Within r2SCAN with half a core hole, an O atom (neighbours Ga at 1.86 Å (which has 4 O), Zn at 1.99 Å (4 O), In at 2.14 Å (6 O); 2.71 Å from the defect) at an O vacancy (charge 0; the missing O was bonded to 3 In and 1 Zn; nearest metals In at 1.5 Å, In at 2.0 Å, In at 2.4 Å, Zn at 2.5 Å and Zn at 3.1 Å) in amorphous InGaZnO4 (1 eV broadening, energy scale calibrated to ZnO's measured peak) (remark: not checked against measurements; a learned potential made the glass) is found to have an O K-edge σ_abs at peak 1 of 3 of 1.13 Mb, a X-ray absorption cross-section σ at the 2nd of 3 O K-edge peaks of 0.81 Mb and a photoabsorption cross-section σ at the 3rd of 3 O K-edge peaks of 0.55 Mb.